Within HSE06, Cu_Si in elemental silicon-I (charge 0, spin 1/2, about Cs symmetry, nucleus: Si with 4 Si at 2.36 to 2.37 Å, 4.46 Å from the atom with the most spin, mean of 2 alike) (remark: not the lowest state that a search found; not HSE06's ground state; may be spin-contaminated; sensitive to the k-mesh) is found to have a Voronoi atomic spin population ρ of 0.030 electrons, a s-projected spin magnetization within the atom's PAW sphere of 0.002 electrons, a Np↑ − Np↓ in the atom's PAW sphere of 0.011 electrons and a d contribution to the site's PAW-sphere spin magnetisation of 0.002 electrons.

The B_Si–C_i complex in 4H-carborundum (4H polytype, charge 0, spin 1/2, on the hexagonal site of Si, about Cs symmetry, nucleus: C with 1 B at 1.58 Å and 3 Si at 1.86 to 1.95 Å, 2.49 Å from the atom with the most spin, mean of 2 alike) was studied in r2SCAN on HSE06 geometries, where its Voronoi atomic spin population ρ equals 0.036 electrons.

The Si_N–O_i complex in beta-trisilicon tetranitride (charge 0, spin 1/2, on the N site with 3 Si at a mean 1.74 Å, about C1 symmetry, nucleus: Si with 1 N at 2.07 Å and 1 Si at 2.27 Å, part of the defect and with the most spin) was studied in DD-PBE0 on HSE06 geometries (remark: this charge is never the stable one), where its Voronoi atomic spin population ρ equals 0.636 electrons.

The C_Si–Va_Si complex in zinc-blende SiGe (an ordered alloy, charge +1, spin 1/2, about Cs symmetry, nucleus: Ge with 3 Si at 2.40 to 2.43 Å, 4.16 Å from the atom with the most spin) was studied in r2SCAN on HSE06 geometries (remark: sensitive to the k-mesh), where its Voronoi atomic spin population ρ equals 0.176 electrons.

Within r2SCAN on HSE06 geometries, Mo_i in m-hafnium(IV) oxide (charge -3, spin 1/2, about C1 symmetry, nucleus: Mo with 4 O at 2.10 to 2.23 Å and 6 Hf at 2.55 to 2.75 Å, part of the defect and with the most spin) (remark: this charge is never the stable one) is found to have a Voronoi atomic spin population ρ of 0.494 electrons.

Cu_i in low quartz (silicon(IV) oxide) (charge +2, spin 1/2, about C1 symmetry, nucleus: Cu with 4 O at 1.89 to 2.26 Å, part of the defect and with the most spin) was studied in DD-PBE0 on HSE06 geometries, where its Voronoi atomic spin population ρ equals 0.853 electrons.